DFT results

Compound & Case & Method & Vertical ionization potential [eV] & First adiabatic ionization energy [eV] \\
\hline
gaseous BBr & name: boron monobromide & CCSD(T)//ωB97X-D3(BJ) & 9.92 & 9.72 \\